Calculated properties

Calculations on a C atom (in C5H9O2; bonded to 3 H and C; one of 3 alike) of reacted tBuCOOH (split into C5H9O2 (on Hf) and H (on O)) on am-HfO2 with a surface OH concentration of 6.7 per nm² (coverage 0.84 per nm²) with r²SCAN+rVV10 (remark: one small patch, and a learned potential made the glass; other products may be lower) yield a bond length C-H of 1.09 Å, a bond length C-C of 1.53 Å and a height above the adsorbate-free surface's top heavy atom of 1.5 Å.
Calculations on a C atom (in CH3Al; bonded to 3 H and Al) of reacted AlHMe2 (split into CH4Al (on Ru) and CH3 (on Ru)) on bare (0001)-oriented ruthenium surface (coverage 0.99 per nm²) with r²SCAN+rVV10 (remark: other products may be lower) yield a bond length C-H of 1.09 Å, a bond length C-Al of 1.95 Å and a height above the adsorbate-free surface's top heavy atom of 3.9 Å.
Calculations on a C atom (bonded to 2 H, C and Al; one of 3 alike) of intact adsorbed AlEt3 on CH3-functionalized a-SiO2 with 4.1 Si-CH3 sites per nm² (coverage 0.69 per nm²) with r²SCAN+rVV10 (remark: one small patch, and a learned potential made the glass; at best metastable, as a reacted form is lower) yield a bond length C-H of 1.10 Å, a bond length C-C of 1.53 Å, a bond length C-Al of 1.98 Å and a height above the adsorbate-free surface's top heavy atom of 0.4 Å.
Calculations on a C atom (in C4H9S; bonded to 2 H and 2 C; the higher in binding energy of 2 such) of reacted BuSH (split into C4H9S (on Mo) and H (on Mo)) on bare (110)-oriented molybdenum surface (coverage 0.89 per nm²) with r²SCAN+rVV10 (remark: other products may be lower) yield a bond length C-H of 1.10 Å, a bond length C-C of 1.52 Å and a height above the adsorbate-free surface's top heavy atom of 3.9 Å.
Calculations on a C atom (in C3H8N; bonded to 3 H and C) of the adsorbed product of the step Si-H* + Hf(NEtMe)4 → Si-NEtMe* + HfH(NEtMe)3 on Si(100)-(2×1):H with H–Si–Si–H dimers (coverage 0.85 per nm²) with r²SCAN+rVV10 (remark: the product may have lower forms) yield a bond length C-H of 1.09 Å, a bond length C-C of 1.52 Å and a height above the adsorbate-free surface's top heavy atom of 3.2 Å.
With r²SCAN+rVV10, we obtain for a C atom (in C12H13Ru; bonded to H and 2 C, and to Ru of the surface; one of 2 alike) of reacted (benzene)(1,3-cyclohexadiene)ruthenium (split into C12H13Ru (on Al and Ru) and H (on Ru)) on bare RuAl(110) (coverage 1.00 per nm²) (remark: other products may be lower) a bond length C-H of 1.09 Å, a shortest bond length C-C of 1.43 Å, a longest bond length C-C of 1.45 Å, a bond length C-Ru (to the surface) of 2.27 Å and a height above the adsorbate-free surface's top heavy atom of 2.5 Å.
With r²SCAN+rVV10, we obtain for a C atom (bonded to 3 H and C; one of 4 alike) of intact adsorbed Hf(OEt)4 on hydroxyl-terminated α-Al2O3(0001) at a bridging OH coverage of 15.3 nm⁻² (coverage 0.73 per nm²) a bond length C-H of 1.09 Å, a bond length C-C of 1.52 Å and a height above the adsorbate-free surface's top heavy atom of 3.5 Å.
With r²SCAN+rVV10, we obtain for a C atom (in C2H5Ga; bonded to 2 H, C and Ga) of reacted GaEt3 (split into C2H5Ga (on Ir and O), C2H5 (on O) and C2H5 (on Ir)) on Ir(111)-(2×2) with 0.25 ML of O in fcc sites (coverage 0.98 per nm²) (remark: other products may be lower) a bond length C-H of 1.09 Å, a bond length C-C of 1.53 Å, a bond length C-Ga of 1.96 Å and a height above the adsorbate-free surface's top heavy atom of 2.5 Å.